DFT results

Compound; Symmetry; System; Method; Result
CsH6AsC2Se2; C2/c; -; HSEsol; "theoretical largest energy gap near the Fermi level 3.401 eV; theoretical electronic gap between occupied and empty levels 3.401 eV"
NaSnGaF₆; P312, no. 149; neutral missing F atom (VF), 27 atoms per supercell; DFT-HSE06; "theoretical largest energy gap near the Fermi level 1.945 eV; theoretical electronic gap between occupied and empty levels 1.653 eV; M_tot per cell 1 Bohr magnetons; maximum atom-resolved spin moment 0.171 Bohr magnetons"